r2SCAN+rVV10 gives Ag2In2Te3S (C2) a density of 5.79 g/cm³, an energy above competing phases of 22 meV/atom and a cohesive energy of 3.15 eV/atom.